Calculated properties

A defect pair of a C-on-N substitution and a C-on-N substitution (C_N–C_N) in wurtzite AlN (charge +1, spin 1/2, about Cs symmetry, nucleus: Al with 3 N at 1.87 to 1.90 Å and 1 C at 2.04 Å, 2.04 Å from the atom with the most spin, mean of 2 alike) was studied in DD-PBE0 on HSE06 geometries (remark: this charge is never the stable one; the isotropic part lacks core polarization), where its isotropic ²⁷Al hyperfine coupling a equals 67.9 MHz and its axial ²⁷Al hyperfine coupling b (A∥ = a + 2b) equals 10.1 MHz. Within r2SCAN on HSE06 geometries, a defect pair of a Zn-on-Al substitution and an Y-on-Al substitution (Zn_Al–Y_Al) in α-Al2O3 [R-3c] (charge 0, spin 1/2, about C1 symmetry, nucleus: Al with 6 O at 1.82 to 1.98 Å, 1.98 Å from the atom with the most spin) (remark: the isotropic part lacks core polarization) is found to have an isotropic ²⁷Al hyperfine coupling a of -11.8 MHz and an axial ²⁷Al hyperfine coupling b (A∥ = a + 2b) of 0.53 MHz.